Crystal & Space group & Method & Reflectance (450 nm) [%] & Reflectance (550 nm) [%] & Reflectance (633 nm) [%] & Reflectance (650 nm) [%] \\
\hline
Mg2Ga6Ge & Immm & DFT (r2SCAN) & 85 & 84 & 85 & 85 \\